Computed values

## LiZnAsO4·H2O in Pna21
r2SCAN, static, by perturbation theory results
largest static d for like polarisations: 0.44 pm/V
powder-averaged static d: 0.27 pm/V